Simulation summary

Formula & Symmetry & System & Theory & Remark & Result \\
\hline
Si_ad on free-standing ML InSe & - & - & rev-vdW-DF2 & the same atoms are lower as another defect; such values missed their lab check & trap level E_t − E_v (1+/0) 0.82 eV; trap depth E_c − E_t (1+/0) 0.65 eV; vacuum-referenced (+1/0) charge transition level -5.34 eV; trap level E_t − E_v (0/1−) 1.59 eV; trap depth E_c − E_t (0/1−) -0.13 eV; vacuum-referenced (0/-1) charge transition level -4.56 eV \\
amorphous 3:1:1 indium-gallium-zinc oxide & - & In atom (bonded to 6 O at 2.12 to 2.53 Å), non-defective cell, melt-quench realization 7 & DFT-r2SCAN & such values missed their lab check, which had only other elements; a learned potential made the glass & ¹¹⁵In quadrupole coupling C_Q (eQV_zz/h) 215 MHz; electric field gradient asymmetry parameter 0.68 \\
ordered Hf0.5Zr0.5O2 & Pc, No. 7 & substitutional aluminum on the hafnium site adjacent to substitutional silicon on the hafnium site (Al_Hf–Si_Hf), polar orthorhombic phase, Hf and Zr in alternate (001) planes, charge -1, atom: Si with 4 O at 1.64 to 1.69 Å, part of the defect & DFT-r2SCAN & - & QTAIM atomic charge of Si in the ground state 3.16 e \\
NbOI2-type NbOFCl monolayer, Cl/F bridge-ordered, metals dimerized across Cl & - & coherent polarization reversal at fixed lattice & HSE06 on r2SCAN+rVV10 geometries & not checked against measurements; not at this method's own saddle & ferroelectric switching barrier 24.79 meV per 8-atom cell \\
inward diffusion of N at the Ti(0001) surface & - & 1.9 N atoms/nm², from its most stable site up to 2.15 Å deep to that 2.15 to 4.3 Å deep & BEEF-vdW on rescaled rev-vdW-DF2 geometries & the same calculation in rev-vdW-DF2 missed its lab check; magnetic, but relaxed without spin & overall activation energy (no ZPE) 1.63 eV \\
H2 adsorbed on the Si-terminated Mo3Si(110) surface precovered with 14.8 Si atoms/nm² & - & slab area 1.35 × 10⁻¹⁴ cm² per cell & rev-vdW-DF2 & the layer has a lower arrangement that the search missed & r(H–H) within the adsorbate 0.75 angstrom \\
the reaction PtO(MeCp)* → Pt(MeCp)* + O* on Pt(111) & - & - & harmonic transition-state theory on optB88-vdW//rev-vdW-DF2 & the same calculation in rev-vdW-DF2 missed its lab check on barriers & log10 of the backward rate constant in site⁻¹ s⁻¹ at 300 °C and unit coverages 7.0 \\
elementary step *SiOC(CF3)(CHC(CF3)(O)) → *hfac + *Si over Ir(100) & - & hfac: hexafluoroacetylacetonate & harmonic transition-state theory on optB88-vdW//rev-vdW-DF2 & the same calculation in rev-vdW-DF2 missed its lab check on barriers & decadic logarithm of the forward rate coefficient in s⁻¹ at 200 °C 8.9; decadic logarithm of the forward rate coefficient in s⁻¹ at 300 °C 9.7; decadic logarithm of the forward rate coefficient in s⁻¹ at 400 °C 10.2; log10 of the backward rate constant in site⁻¹ s⁻¹ at 300 °C and unit coverages 5.1 \\
aqueous cleavage of the Si-B bond of SiH2(OH)-BH3⁻ (a cluster model of boron-doped silicon) by HF with H3O⁺ & - & adduct-free direct pathway, 1 M etchant as a preformed complex, 3 added explicit waters & DLPNO-CCSD(T)/CBS//B3LYP-D4 plus ωB97M-V/SMD solvation & this method missed its lab check & Gibbs free energy of the reactant complex relative to the separated reactants at 25 °C 5.0 kJ/mol; free energy of TS1 (H transfer) relative to isolated reactants at 25 °C 65.1 kJ/mol; relative Gibbs energy of the intermediate (bond unbroken, 25 °C, separated reactants = 0) -14.2 kJ/mol; Gibbs energy of the second transition state relative to the separated reactants (Si-F forms, Si-B breaks and 2 H transfers, 25 °C) -8.1 kJ/mol; free energy of the product complex with respect to the isolated reactants at 25 °C -105.7 kJ/mol \\
neighbouring pair of O_Se substitutions in the same Se sublayer of a free-standing 2H-MoSe2 monolayer & - & - & DFT-HSE06 & such values missed their lab check & trap level E_t − E_v (1+/0) -0.30 eV; trap depth E_c − E_t (1+/0) 2.28 eV; vacuum-referenced (+1/0) charge transition level -6.02 eV \\
amorphous ternary oxide containing indium and gallium in a mole ratio of 1 to 1 & - & Ga atom (bonded to 5 O; to 6 O without the defect; 2.24 Å from the defect) at an O vacancy with one H 3.2 Å away (charge -1; as H on metal; the missing O was bonded to 1 In and 2 Ga; the metals nearest to the vacant site are In at 1.7 Å, Ga at 1.7 Å, Ga at 2.2 Å, Ga at 2.6 Å and Ga at 3.5 Å) & DFT-r2SCAN & such values missed their lab check; a learned potential made the glass; metals trap two of the electrons, and in HSE06 such forms are almost never as stable as charge +1; includes a lasting rearrangement of the glass & C_Q (e²qQ/h) of ⁷¹Ga -20.3 MHz; electric field gradient asymmetry parameter 0.46 \\
Tm-doped polar orthorhombic HfO2 (Pca2₁) with Tm on 6.25% of cation sites and charge-compensating vacancies on 1.56% of O sites & - & σ = 0, Hf30Tm2O63 SQS (one configuration), monodomain, direction 1 = longest axis, direction 3 = +P defined from the fluorite structure & DFT-PBEsol & not checked against measurements & stiffness tensor element c11 374 GPa; stiffness tensor element c22 382 GPa; stiffness tensor element c33 379 GPa; stiffness tensor element c23 129 GPa; stiffness tensor element c13 118 GPa; stiffness tensor element c12 150 GPa \\
rutile GeO2 & P42/mnm & Sc on Ge's site, charge -1, atom: O with 2 Ge at 1.84 Å and 1 Sc at 2.03 Å, 2.0 Å from the defect & PBEsol ΔSCF on r2SCAN geometries & such values missed their lab check & O 1s core-electron binding energy shift (ΔCEBE) relative to the pristine lattice -0.96 eV \\
amorphous 2:1:3 indium-gallium-zinc oxide & - & Zn atom (neighbours O at 1.99, 2.01 and 2.07 Å; H at 1.66 Å; nearest metal Zn at 2.88 Å; 1.66 Å from the defect) at interstitial H (charge -1; as H on metal; nearest metals Zn at 1.7 Å, Zn at 1.7 Å, Zn at 2.6 Å, Zn at 2.7 Å and Zn at 3.0 Å) & HSE06 ΔSCF on r2SCAN geometries & not checked against measurements; a learned potential made the glass; usually not the lowest form at this charge; includes a lasting rearrangement of the glass; without the cell's charged background, about 0.2 eV higher per unit of positive charge & ΔE_B(Zn 2p) with respect to the pristine-film Zn average 0.15 eV \\
amorphous SrTiO3 with one added Rh atom & - & charge state q = +2, electron chemical potential at midgap, average over the cells' most stable sites & DFT-r2SCAN & not checked against measurements; a learned potential made the glass & solution energy with bulk rhodium as the reference state 1.58 eV; E_sol (ref. free Rh atom) -3.82 eV \\
rutile GeO2 (P42/mnm) with W/(W+Ge) = 4.17% (1.5×10²¹ cm⁻³) & - & neutral dopant array, unrelaxed cell (undoped r2SCAN lattice), site symmetry mmm, SOC off & LAK on r2SCAN geometries & not checked against measurements; another form is close in energy, and other methods may prefer it & calculated mean energy of the second-lowest majority-spin in-gap impurity band relative to the VBM 2.83 eV; calculated E − E_V at the bottom of the second-lowest majority-spin in-gap impurity band 2.80 eV; calculated top of the second-lowest majority-spin impurity band in the gap above the valence band edge 2.88 eV; filling of the second-lowest majority-spin impurity band in the gap 100 %; W weight of the second-lowest majority-spin in-gap impurity band 70 %; contribution from atoms neighbouring the W impurity to the second-lowest-lying majority-spin defect band in the gap 19 % \\
α-cristobalite SiO2(101) with 4.9 single silanols per nm² & - & band of the bend of CH bonded to two C and Ru (mixed with the C-C stretch of CH bonded to two C and Ru; wag of CH2 bonded to two C; the highest in wavenumber of 8 such; 2 modes per cell) at the reacting site after the step Ru(chd)(CO)3 → Ru(chd)(CO)2* + CO (chd = 1,3-cyclohexadiene), 1.6 nm² cell & r2SCAN+rVV10 & such values missed their lab check in r2SCAN+rVV10; the product may have lower forms & harmonic vibrational frequency (intensity-weighted average) 1419 cm⁻¹; harmonic freq. (deuterated, H → D) 1292 cm⁻¹ \\
Ru(0001), with a quarter layer of O in hcp hollows (2×2) & - & Br atom (bonded to Ti, and to Ru of the surface) of intact adsorbed TiBr4, coverage 0.99 per nm² & RPBE ΔSCF on r2SCAN+rVV10 geometries & its lab check passed, but had no case like this; partly dissociated, with a bond stretched by over 18%; at best metastable, as a reacted form is lower; a bond of the surface opens & Br 3d5/2 BE (vs. E_F, one-point calibration to experiment) 68.80 eV \\
Si(100)-(2×1) passivated with one Br per dimer atom, in which 3.4 Br/nm² have been swapped for F & - & removal of one surface atom as SiF4(g), periodic surface cell, 1.18 nm² in area & rev-vdW-DF2//r2SCAN+rVV10 & not checked against measurements; an upper bound & removal energy of the most easily removed site found, with surface species providing any ligands 4.18 eV \\
monoclinic ZrO2 & P21/c & interstitial O, net spin 1 μB at charge -1 and 0 μB at charge -2 & DD-r2SCAN & one charge is never the lowest (negative U) & trap level E_t − E_v (1−/2−) 2.45 eV; trap depth E_c − E_t (1−/2−) 3.56 eV \\
B at the coincidence-site-lattice (CSL) interface of Cu(111) and trigonal Ta2N(0001) with Ta termination & - & areal solute density 1/0.72 nm⁻², commensurate 13:9 surface cells, θ = 13.9°, ε(Ta2N) = -1.2%, -1.2% & DFT-PBEsol & not checked against measurements; an idealized interface, with no sites tried inside the Ta2N & E_seg at the most stable segregation site, relative to an interstitial site in bulk Cu (negative if bound) -1.51 eV \\
β-Si3N4(0001) with 6.0 NH2 and 6.0 NH per nm² & - & band of the scissor of NH2 bonded to Hf and Si (one mode per cell) at the reacting site before the step N-Hf(NH2)(NMe2)2* + NH3 → N-Hf(NH2)2(NMe2)* + HNMe2 (earlier: Hf(NMe2)4 binds at N-H and loses NMe2 as HNMe2, then NH3 replaces the grafted group's NMe2 with NH2, releasing HNMe2), 1.5 nm² cell & DFT-PBEsol & such values missed their lab check in r2SCAN+rVV10 & harm. freq. 1509 cm⁻¹ \\
hydroxylated α-Al2O3(1-102), with 4.1 terminal OH and 4.1 bridging OH per nm², after replacing 8.2 OH per nm² by Cl & - & removal of one surface atom as AlCl3(g), periodic surface cell, 1.22 nm² in area & RPBE//r2SCAN+rVV10 & not checked against measurements; a rebuilt layer, which a real surface needn't reach; an upper bound; the starting surface has a lower form & removal energy of the most easily removed site found, with surface species providing any ligands 1.52 eV \\
H3O⁺ acid hydrolysis of the Si-H bond in Si(SiH3)(OH)2-H in aqueous solution (Si cluster model) & - & 3 additional explicit water molecules, 1 M etchant, direct pathway without adduct formation & LC-ωPBE-D3(BJ)/SMD//B3LYP-D4 & this method missed its lab check; the change with temperature is unreliable; probably too high, as the hydronium must stay beside the bond & log10 of the per-bond transition state theory rate in s⁻¹ at 80 °C in 1 M etchant -5.8; log10 of the per-bond transition state theory rate in s⁻¹ at 160 °C in 1 M etchant -4.1 \\
Pt(PF3) on PtSi(011) (axes b < a < c), Si termination, precovered with 10.1 Si per nm² & - & slab area 1.58 × 10⁻¹⁴ cm² per cell & optB88-vdW//rev-vdW-DF2 & the same calculation in rev-vdW-DF2 missed its lab check on clean surfaces & reaction energy to form it from solid platinum and gaseous HF, PH3 and H2 -3.75 eV; change in adsorbate binding energy from the clean surface (positive = weakened, negative = strengthened) -0.85 eV \\
non-polar Pbcn phase of Hf0.5Zr0.5O2 with 3.12% of the cations replaced by Zn and 3.12% by W & - & cell and ions relaxed to zero stress, single Hf15Zr15ZnWO64 SQS cell & DFT-r2SCAN & not checked against measurements & calculated band-gap energy (counting any defect levels) 3.24 eV \\
layered hexagonal (held flat) AlN with Ca on 16.7% of the cation sites and Ge on 16.7% of the cation sites & - & stress-free, one quasi-random Al32Ca8Ge8N48 cell & r2SCAN+rVV10 & - & effective number of nearest neighbors of N 4.0; mean bond length around N 1.970 angstrom \\
reaction Ti(N(CH3)2)3(Cp)* → Ti(N(CH3)2)2(Cp)* + N(CH3)2* on Si-terminated C54-TiSi2(111) precovered with 2.8 (Cp) per nm² & - & slab area 1.82 × 10⁻¹⁴ cm² per cell & r2SCAN+rVV10//rev-vdW-DF2 & the same calculation in rev-vdW-DF2 missed its lab check on clean surfaces' barriers & activation energy from the adsorbed reactant 1.36 eV; apparent activation energy relative to the gas-phase reactant 0.59 eV \\
triniobium aluminide & Pm-3n, No. 223 & free-standing 0.86 nm diameter [110] nanowire, Al6Nb18 per period, 24 atoms in total & PBEsol on rescaled r2SCAN geometries & functionals differ widely on its moments & Fermi-level DOS per atom 1.05 states/(eV atom) \\
hafnon (hafnium silicate) & - & substitutional aluminum on the silicon site adjacent to substitutional aluminum on the silicon site (Al_Si–Al_Si), in the q = 0 charge state & DFT-r2SCAN & - & QTAIM charge of a single O atom 1.5 Å away from the defect centre -0.79 e; QTAIM charge of a single O atom 1.7 Å away from the defect centre -0.80 e; O Bader charge averaged over 2 atoms located 2.0 Å from the center of the defect -1.44 e; QTAIM charge of a single O atom 2.2 Å away from the defect centre -1.42 e; QTAIM charge of a single O atom 2.3 Å away from the defect centre -1.44 e; QTAIM charge of a single Hf atom 2.8 Å away from the defect centre 2.72 e \\
tantalum disilicide & P6222, No. 180 & free-standing 0.97 nm diameter [10-10] nanowire, 42 atoms/cell, cell formula Ta14Si28, 300 K, I ∥ wire axis & RPBE on rescaled r2SCAN geometries & not checked against measurements; partly reconstructed from the ideal cut & ballistic-limit conductance (chemical potential shift Δμ = -0.2 eV) 3.16 G₀; ballistic-limit conductance (chemical potential shift Δμ = -0.1 eV) 2.37 G₀; ballistic-limit conductance (chemical potential shift Δμ = +0.1 eV) 2.98 G₀; ballistic-limit conductance (chemical potential shift Δμ = +0.2 eV) 2.62 G₀ \\
amorphous 1:1:2 indium-gallium-zinc oxide & - & In atom (bonded to 5 O at 2.06 to 2.34 Å), non-defective cell, melt-quench realization 7 & HSE06 on r2SCAN geometries & such values missed their lab check, which had only other elements; a learned potential made the glass; the sign means little, as η is near 1 & ¹¹⁵In quadrupole coupling C_Q (eQV_zz/h) -210 MHz \\